Simulation summary

Within TASK, a stack of Al-doped HfO2/SiO2 on Si(001) (interface 4, the lower (001) face of Si against SiO2) (remark: one small model of the interface; the same calculation in HSE06 missed its lab check) is found to have a valence band edge of Si relative to that of amorphous SiO$_2$ of 3.60 eV and a conduction band offset, E$_C$(a-SiO$_2$) − E$_C$(Si) of 3.89 eV. Within r²SCAN, a stack of nitrided SiO2 on the polar faces of 4H-SiC (interface 2, the C face, (000-1), of 4H-SiC against nitrided SiO2) (remark: one small model of the interface; the same calculation in HSE06 missed its lab check) is found to have a valence band offset (VBM of 4H-SiC less that of amorphous SiO2) of 1.84 eV and a conduction band offset (CBM of amorphous SiO2 less that of 4H-SiC) of 1.92 eV. Within HSE06 on r²SCAN+rVV10 geometries, a single SnSe$_2$ sheet placed on a single polar sheet of CuInP$_2$Se$_6$ (√3×√3 SnSe$_2$ on the Cu-free side of the 1×1 polar layer, rotated 30°, polar layer strained to match and polarized away from the interface) (remark: not checked against measurements) is found to have a valence band maximum of SnSe$_2$ relative to that of the polar layer of 0.045 eV, a top of the SnSe$_2$ valence band referred to the vacuum level under the polar layer of -6.122 eV, a conduction band discontinuity, E$_c$(SnSe$_2$) − E$_c$(polar layer) of -0.128 eV and a lowest conduction-band energy of SnSe$_2$ referred to the vacuum on the polar-layer side of the heterostructure of -4.615 eV. a stack of amorphous HfO2 on monolayer WS2 (interface (1)) was studied in HSE06+D3(BJ) (remark: one small model of the interface; this method missed its lab check), where its valence band offset (VBM of monolayer WS2 less that of amorphous HfO2) equals 1.26 eV and its conduction band offset (CBM of amorphous HfO2 less that of monolayer WS2) equals 2.23 eV. Within rev-vdW-DF2 with spin-orbit coupling, monolayer H-MoTe2 on a polar monolayer of CuInP2S6 (√3×√3 on 1×1 cells, rotated by 30°, the polar layer strained to fit, the polar layer's dipole away from H-MoTe2, which lies on its side without the Cu) (remark: not checked against measurements) is found to have a valence band offset (H-MoTe2's edge minus the polar layer's) of 1.335 eV, a valence band edge of H-MoTe2 relative to the vacuum below the polar layer of -4.650 eV, a conduction band offset (H-MoTe2's edge minus the polar layer's) of 0.729 eV and a conduction band edge of H-MoTe2 relative to the vacuum below the polar layer of -3.621 eV. Within HISS, a stack of HfO2 on In-terminated InP(001) (interface 1, the upper cation-terminated (001) face of InP against HfO2) (remark: one small model of the interface; the same calculation in HSE06 missed its lab check) is found to have an energy by which the VBM of amorphous HfO$_2$ lies below the VBM of InP of 2.18 eV and a conduction band minimum of amorphous HfO$_2$ relative to the InP conduction band minimum of 2.48 eV. a stack of HfO2 on GaN(0001) (HfO$_2$/N-polar GaN (000$\bar{1}$) interface, interface 2) was studied in HISS (remark: one small model of the interface; the same calculation in HSE06 missed its lab check), where its energy by which the VBM of amorphous HfO$_2$ lies below the VBM of GaN equals 0.84 eV and its conduction band minimum of amorphous HfO$_2$ relative to the GaN conduction band minimum equals 1.46 eV. Within TASK, a stack of HfO2 on Ga-terminated GaAs(001) (interface 1, the upper cation-terminated (001) face of GaAs against HfO2) (remark: one small model of the interface; the same calculation in HSE06 missed its lab check) is found to have an energy by which the VBM of amorphous HfO$_2$ lies below the VBM of GaAs of 1.73 eV and a conduction band minimum of amorphous HfO$_2$ relative to the GaAs conduction band minimum of 2.02 eV. Within TASK, a stack of SiO2 on Si0.5Ge0.5(001) strained to Si (interface (2)) (remark: one small model of the interface; the alloy is an ordered stand-in; the same calculation in HSE06 missed its lab check) is found to have an energy by which the VBM of amorphous SiO$_2$ lies below the VBM of Si$_{0.5}$Ge$_{0.5}$ of 4.43 eV and a conduction band minimum of amorphous SiO$_2$ relative to the Si$_{0.5}$Ge$_{0.5}$ conduction band minimum of 3.35 eV. Within TASK, the Si(110)/SiO$_2$ interface structure (interface (2)) (remark: one small model of the interface; the same calculation in HSE06 missed its lab check) is found to have a valence band edge of Si relative to that of amorphous SiO$_2$ of 3.38 eV and a conduction band offset, E$_C$(a-SiO$_2$) − E$_C$(Si) of 4.11 eV.